Simulation summary

Tl2SeS [Ima2] | HSE06 (remark: doubtful: it includes the strain energy of another functional's geometry) | alloy formation enthalpy from the I4/mcm parent compounds TlSe and TlS 3.950 meV per atom